Simulation summary

[r2SCAN+rVV10] Sn3(BO3)4 (R-3): formation energy per atom = -2.12 eV atom⁻¹
[r2SCAN] Re25Ge4 (I-43m): formation energy per atom = 0.14 eV atom⁻¹
[r2SCAN] intermetallic WPd2 (I4/mmm): formation energy per atom = 0.12 eV atom⁻¹
[HSE06] Be2Si3CN4 (F222): formation energy per atom = -1.07 eV atom⁻¹
[r2SCAN] Hf2CoPb (P4/nmm): formation energy per atom = -0.13 eV atom⁻¹
[r2SCAN+rVV10] tantalum carbosulfide (P6_3mc): formation energy per atom = -1.08 eV atom⁻¹
[r2SCAN] Zr12TlInC6Te4 (P-6): formation energy per atom = -0.94 eV atom⁻¹
[r2SCAN] intermetallic NaAuIn3Bi (Cmcm): formation energy per atom = -0.24 eV atom⁻¹
[r2SCAN] scandium magnesium zirconium arsenide (Sc2MgZrAs4) (I4/mmm): formation energy per atom = -1.28 eV atom⁻¹
[HSE06+D3] bismuth tin bromide (Bi2SnBr2) (R-3m): formation energy per atom = -0.39 eV atom⁻¹
[r2SCAN] barium magnesium niobium oxide (Ba3MgNb32O56) (P1): formation energy per atom = -2.75 eV atom⁻¹
[HSE06+D3] CuZnSeCl (Pmmn): formation energy per atom = -0.70 eV atom⁻¹
[r2SCAN] intermetallic Sr5NiPd2Zn2 (Pnma): formation energy per atom = -0.35 eV atom⁻¹
[r2SCAN] intermetallic Ni6RuZn (P4/mmm): formation energy per atom = -0.03 eV atom⁻¹
[r2SCAN+rVV10] actinium bismuth sulfide (Ac3BiS3) (Cc), no spin: formation energy per atom = -2.12 eV atom⁻¹
[r2SCAN] dysprosium ruthenium beryllium boride (DyRuBeB) (P2_12_12_1): formation energy per atom = -0.52 eV atom⁻¹
[r2SCAN] Ir3S8 (R-3): formation energy per atom = -0.44 eV atom⁻¹
[r2SCAN] gadolinium titanium tantalate (Pnc2): formation energy per atom = -3.45 eV atom⁻¹
[r2SCAN] tantalum gold nitride (Ta3Au2N2) (P6_3/mmc): formation energy per atom = -0.67 eV atom⁻¹
[r2SCAN] Hf10Ge9TeO40 (C2): formation energy per atom = -2.75 eV atom⁻¹
[r2SCAN] titanium molybdenum antimonide (Ti5MoSb3) (P6_3/mcm): formation energy per atom = -0.39 eV atom⁻¹
[r2SCAN] Sc2TeS (R-3m): formation energy per atom = -1.71 eV atom⁻¹
[r2SCAN+rVV10] bismuth gallium oxide (Bi3Ga5O12) (Ia-3d): formation energy per atom = -1.85 eV atom⁻¹
[r2SCAN] CsSiAsTe (C2/c): formation energy per atom = -0.55 eV atom⁻¹